Calculated properties

According to r2SCAN on HSE06 geometries, C on O's site next to interstitial Cu in alpha-quartz SiO2 [P3221] (charge +1, spin 1, about C1 symmetry, nucleus: Cu with 1 C at 1.90 Å and 3 O at 2.05 to 2.11 Å, part of the defect, 1.9 Å from the atom with the most spin) (remark: transition-metal guests' couplings missed their lab check; the ground state is unsure; much of the isotropic part may be the PAW potential's error; the orbital term is left out, and may be large) has a ⁶³Cu isotropic hyperfine constant of 261 MHz.
According to r2SCAN on HSE06 geometries, Cu substituting for In (Cu_In) in bixbyite In2O3 [Ia-3] (charge 0, spin 1, on the In site with 6 O at a mean 2.18 Å, about S6 symmetry, nucleus: Cu with 6 O at 2.05 to 2.06 Å, part of the defect and with the most spin) (remark: transition-metal guests' couplings missed their lab check; much of the isotropic part may be the PAW potential's error; the orbital term is left out, and may be large) has a ⁶³Cu isotropic hyperfine constant of -249 MHz.
At the r2SCAN on HSE06 geometries level, Cu at a substitutional site (Cu_Si) in Si-I (charge -2, spin 1/2, about Cs symmetry, nucleus: Cu with 4 Si at 2.27 to 2.31 Å, part of the defect, 2.31 Å from the atom with the most spin) (remark: transition-metal guests' couplings missed their lab check; much of the isotropic part may be the PAW potential's error; the orbital term is left out, and may be large) shows a ⁶³Cu isotropic hyperfine constant of -36.7 MHz.
At the r2SCAN on HSE06 geometries level, Cu at a substitutional site (Cu_C) in cubic diamond (C) (charge -2, spin 1/2, about Cs symmetry, nucleus: Cu with 6 C at 1.78 to 2.49 Å, part of the defect and with the most spin) (remark: transition-metal guests' couplings missed their lab check; much of the isotropic part may be the PAW potential's error; the orbital term is left out, and may be large) shows a ⁶³Cu isotropic hyperfine constant of -87.0 MHz.
At the DD-PBE0 on HSE06 geometries level, Cu substituting for Zn (Cu_Zn) in wurtzite ZnO (charge 0, spin 1/2, about Cs symmetry, nucleus: Cu with 4 O at 1.89 to 2.01 Å, part of the defect and with the most spin) (remark: transition-metal guests' couplings missed their lab check; much of the isotropic part may be the PAW potential's error; its structure isn't quite that of the measured centre; the orbital term is left out, and may be large) shows a ⁶³Cu isotropic hyperfine constant of -219 MHz.
According to r2SCAN on HSE06 geometries, Cu substituting for Hf (Cu_Hf) in ordered Hf0.5Zr0.5O2 [Pc] (polar orthorhombic phase, Hf and Zr in alternate (001) planes, charge +2, spin 3/2, about C1 symmetry, nucleus: Cu with 4 O at 1.80 to 1.87 Å, part of the defect, 2.78 Å from the atom with the most spin) (remark: transition-metal guests' couplings missed their lab check; a lower, rearranged state exists) has a ⁶³Cu isotropic hyperfine constant of -4.86 MHz and a ⁶³Cu anisotropic HFCC T with A∥ = A_iso + 2T of 1.74 MHz.
At the r2SCAN on HSE06 geometries level, an interstitial Cu atom (Cu_i) in m-HfO2 (charge +2, spin 1/2, about Ci symmetry, nucleus: Cu with 4 O at 1.90 to 1.91 Å and 2 Hf at 2.55 Å, part of the defect and with the most spin) (remark: transition-metal guests' couplings missed their lab check; much of the isotropic part may be the PAW potential's error; the orbital term is left out, and may be large) shows a ⁶³Cu isotropic hyperfine constant of -352 MHz.
At the DD-PBE0 on HSE06 geometries level, Cu substituting for Ti (Cu_Ti) in anatase (TiO2) (charge +1, spin 2, about Cs symmetry, nucleus: Cu with 6 O at 1.94 to 2.04 Å, part of the defect and with the most spin) (remark: transition-metal guests' couplings missed their lab check; a lower, rearranged state exists; much of the isotropic part may be the PAW potential's error; the orbital term is left out, and may be large) shows a ⁶³Cu isotropic hyperfine constant of -146 MHz.
At the PBEsol on HSE06 geometries level, Cu substituting for Ti (Cu_Ti) in tetragonal SrTiO3 [I4/mcm] (charge -2, spin 1/2, about C1 symmetry, nucleus: Cu with 6 O at 1.98 to 2.11 Å, part of the defect and with the most spin) (remark: transition-metal guests' couplings missed their lab check; much of the isotropic part may be the PAW potential's error; some of the distortion may be the host's own; the orbital term is left out, and may be large) shows a ⁶³Cu isotropic hyperfine constant of -170 MHz.
According to r2SCAN on HSE06 geometries, Cu substituting for Ga (Cu_Ga) in beta-Ga2O3 [C2/m] (charge +1, spin 3/2, on the Ga site with 6 O at a mean 2.00 Å, about Cs symmetry, nucleus: Cu with 6 O at 1.94 to 2.03 Å, part of the defect and with the most spin) (remark: transition-metal guests' couplings missed their lab check; much of the isotropic part may be the PAW potential's error; the orbital term is left out, and may be large) has a ⁶³Cu isotropic hyperfine constant of -176 MHz.
At the HSE level, Cu substituting for Zr (Cu_Zr) in monoclinic ZrO2 [P2_1/c] (charge +2, spin 3/2, about C1 symmetry, nucleus: Cu with 4 O at 1.80 to 1.84 Å, part of the defect, 1.84 Å from the atom with the most spin) (remark: transition-metal guests' couplings missed their lab check; a lower, rearranged state exists; the ground state is unsure) shows a ⁶³Cu isotropic hyperfine constant of -32.9 MHz and a ⁶³Cu anisotropic HFCC T with A∥ = A_iso + 2T of 5.91 MHz.
At the r2SCAN on HSE06 geometries level, an interstitial Cu atom (Cu_i) in alpha-Al2O3 [R-3c] (charge 0, spin 1/2, about C1 symmetry, nucleus: Cu with 6 O at 2.01 to 2.35 Å and 2 Al at 2.12 to 2.28 Å, part of the defect, 2.12 Å from the atom with the most spin) (remark: transition-metal guests' couplings missed their lab check; this charge is never the stable one) shows a ⁶³Cu isotropic hyperfine constant of 2860 MHz and a ⁶³Cu anisotropic HFCC T with A∥ = A_iso + 2T of 65.0 MHz.
At the PBEsol on HSE06 geometries level, Cu substituting for Si (Cu_Si) in 4H-SiC [P6_3mc] (4H polytype, charge -1, spin 1, on the hexagonal site of Si, about C3v symmetry, nucleus: Cu with 4 C at 2.00 to 2.03 Å, part of the defect and with the most spin) (remark: transition-metal guests' couplings missed their lab check; not fully relaxed; much of the isotropic part may be the PAW potential's error; the orbital term is left out, and may be large) shows a ⁶³Cu isotropic hyperfine constant of -66.7 MHz.
According to DD-PBE0 on HSE06 geometries, Cu substituting for Ga (Cu_Ga) in α-GaN (charge +1, spin 3/2, about C3v symmetry, nucleus: Cu with 4 N at 1.96 Å, part of the defect and with the most spin) (remark: transition-metal guests' couplings missed their lab check; much of the isotropic part may be the PAW potential's error; the orbital term is left out, and may be large) has a ⁶³Cu isotropic hyperfine constant of -230 MHz.